Compound; System; Method; Remark; Result
Zr at the bcc Mo Σ19 (116)[1-10] symmetric tilt boundary; Mo substitutional site, 2.1 Å off the boundary plane, 1 solute/0.61 nm²; DFT (r2SCAN); this method missed its lab check; solute segregation energy, referenced to a substitutional site in bulk Mo (negative values favour segregation) -1.00 eV
amorphous ternary oxide containing gallium and zinc in a mole ratio of 2 to 1; "O atom (of a hydroxyl; neighbours Ga at 1.93 Å (which has 5 O), Zn at 2.08 Å (5 O), Zn at 2.16 Å (5 O); H at 0.973 Å; 0.97 Å from the defect) at interstitial H (charge +1; as a hydroxyl; nearest metals Zn at 2.4 Å, Ga at 2.4 Å, Ga at 2.5 Å, Zn at 2.6 Å and Ga at 2.7 Å)"; HSE06 ΔSCF on r2SCAN geometries; "a learned potential made the glass; without the cell's charged background, about 0.2 eV higher per unit of positive charge"; O 1s core-level binding energy shift relative to the O average in the defect-free film 1.31 eV
gaseous MoCl4(NMe2); name: tetrachloro(dimethylamido)molybdenum; binary-encounter-Bethe (BEB) theory on G0W0 levels//ωB97X-D3(BJ); not checked against measurements; "kiz (Maxwellian, Te = 2 eV) 6.9e-16 m³/s; kiz (Maxwellian, Te = 3 eV) 5.9e-15 m³/s; kiz (Maxwellian, Te = 5 eV) 3.9e-14 m³/s; kiz (Maxwellian, Te = 10 eV) 2e-13 m³/s"
[Ru(C3H2O4)(OH)(H2O)4]− in water; "octahedral, singlet, ligand bound by 1 carboxyl O; ligand, in any protonation state: malonate"; B3LYP-D4/C-PCM with no outer waters; -; "bond length r(Ru–O) to the ligand's carboxyl group 2.091 angstrom; Ru–O distance to the hydroxido ligand 2.082 angstrom; shortest Ru–OH2 bond length 2.147 angstrom; largest Ru–Ow bond distance 2.208 angstrom"